Calculated properties

Q: What does rev-vdW-DF2 on r2SCAN+rVV10 geometries give for one Ne atom in TiSi$_2$O$_6$ glass (at one cell's lowest site, centred 3.02 Å from the nearest atom of the undisturbed glass, closest contact Ne to O 3.02 Å) (remark: not checked against measurements; a learned potential made the glass)?
A: The E$_{sol}$ (vs. free gas, < 0 if bound) is -0.10 eV.

Q: What does RPBE on r2SCAN geometries give for an Al-for-Ni substitution (Al$_{\mathrm{Ni}}$) in Ni2 Si1 (Pnma) (the lowest of the inequivalent sites) (remark: not checked against measurements)?
A: The dissolution energy of Al with elemental bulk Al and Ni as reference states is 0.80 eV.

Task: estimate the DFT-r2SCAN result for Mn on Ta's site in TaN (P-62m) (the lowest of the inequivalent sites, rich limits set by the pure elements or spontaneous vacancies, ignoring other compounds) (remark: not checked against measurements; may not be converged with the cell's size).
Answer: solution energy of Mn under Ta-rich conditions, relative to bulk Mn 1.57 eV and solution energy of Mn under N-rich conditions, relative to bulk Mn -1.12 eV

Q: What does optB86b-vdW on r2SCAN geometries give for interstitial Fe in Ta5N6 (P63/mcm) (remark: not checked against measurements)?
A: The Fe defect formation energy (reference: elemental bulk Fe) is 2.46 eV.

Q: What does PBEsol on r2SCAN geometries give for a Bi-for-N substitution (Bi$_{\mathrm{N}}$) in N1 Ti2 (P4$_2$/mnm) (rich limits set by the pure elements or spontaneous vacancies, ignoring other compounds) (remark: not checked against measurements)?
A: The solution energy of Bi under Ti-rich conditions, relative to bulk Bi is 6.61 eV and the solution energy of Bi under N-rich conditions, relative to bulk Bi is 11.03 eV.

Q: What does r2SCAN+rVV10 on rescaled r2SCAN geometries give for an interstitial B atom (B$_{\mathrm{i}}$) in Ta (Im$\bar{3}$m) (most stable site, B next to 6 Ta, B taken from α-rhombohedral B) (remark: the same calculation in r2SCAN missed its lab check on heats of solution)?
A: The energy of solution ΔE$_{sol}$ (ZPE not included) is -0.06 eV.

Task: estimate the DFT-r2SCAN result for the V_Si–P complex in Si2 V1 (P6$_2$22) (P next to 5 V and 9 Si, including the vacancy's formation, P taken from PH3 with release of H2, removed Si referred to the pure element) (remark: not checked against measurements).
Answer: energy of solution ΔE$_{sol}$ (ZPE not included) -0.07 eV and dissolution energy including zero-point vibrational energy -0.25 eV

Task: estimate the PBEsol on r2SCAN geometries result for interstitial V in amorphous Ni$_{60}$Nb$_{40}$ (relaxed from the largest voids, mean over sites) (remark: not checked against measurements; a learned potential made the glass).
Answer: solution energy with respect to elemental bulk V 0.64 eV and solution energy at the saddle point of the lowest-barrier hop, relative to bulk V 1.88 eV

Q: What does RPBE on r2SCAN geometries give for Sc on Zr's site in Zr (P63/mmc) (remark: not checked against measurements)?
A: The Sc defect formation energy (reference: elemental bulk Sc) is -0.13 eV.

Task: estimate the PBEsol on r2SCAN geometries result for a La-for-Mo substitution (La$_{\mathrm{Mo}}$) in Mo3 Si1 (Pm$\bar{3}$n) (rich limits set by the pure elements or spontaneous vacancies, ignoring other compounds) (remark: not checked against measurements).
Answer: solution energy of La under Mo-rich conditions, relative to bulk La 3.60 eV and solution energy of La under Si-rich conditions, relative to bulk La 3.11 eV

Q: What does PBEsol on r2SCAN geometries give for an extra Zn atom in amorphous Y2O3 (charge +1, Fermi level at mid-gap, mean over cells' lowest sites) (remark: not checked against measurements; a learned potential made the glass; the glass settled further in some cells)?
A: The solution energy with respect to elemental bulk Zn is 0.06 eV and the solution energy relative to a free Zn atom is -1.53 eV.

Task: estimate the PBEsol on rescaled r2SCAN geometries result for an interstitial Br atom (Br$_{\mathrm{i}}$) in Ni1 Si1 (Pnma) (most stable site, Br takes a site of Si and pushes that atom out, Br next to 6 Ni and 3 Si, one Si atom moved from its own site to a site of Ni, host Ni displaced off the lattice sites, Br taken from HBr with release of H2) (remark: not checked against measurements; the small cell strains the interstitial, raising its energy).
Answer: energy of solution ΔE$_{sol}$ (ZPE not included) 5.67 eV and ΔE$_{sol}$ (with r2SCAN ZPE correction) 5.67 eV

Q: What does r2SCAN+rVV10 on rescaled r2SCAN geometries give for He trapped at a vacancy of Ti in TiSi (Pnma) (He next to 7 Si and 6 Ti, including the vacancy's formation, He taken from He gas, removed Ti referred to the pure element) (remark: not checked against measurements)?
A: The energy of solution ΔE$_{sol}$ (ZPE not included) is 4.54 eV and the ΔE$_{sol}$ (with r2SCAN ZPE correction) is 4.63 eV.

Q: What does PBEsol on r2SCAN geometries give for a Hf-for-Al substitution (Hf$_{\mathrm{Al}}$) in Al2 Au1 (Fm$\bar{3}$m) (rich limits set by the pure elements or spontaneous vacancies, ignoring other compounds) (remark: not checked against measurements)?
A: The solution energy of Hf under Au-rich conditions, relative to bulk Hf is 0.05 eV and the solution energy of Hf under Al-rich conditions, relative to bulk Hf is 0.73 eV.

Task: estimate the optB86b-vdW on r2SCAN geometries result for a Si-for-Os substitution (Si$_{\mathrm{Os}}$) in Al1 Os1 (Pm$\bar{3}$m) (remark: not checked against measurements).
Answer: dissolution energy of Si with elemental bulk Si and Os as reference states 0.72 eV

Task: estimate the PBEsol on r2SCAN geometries result for a Zr-for-Al substitution (Zr$_{\mathrm{Al}}$) in Al1 Mo3 (Pm$\bar{3}$n) (remark: not checked against measurements).
Answer: dissolution energy of Zr with elemental bulk Zr and Al as reference states 1.97 eV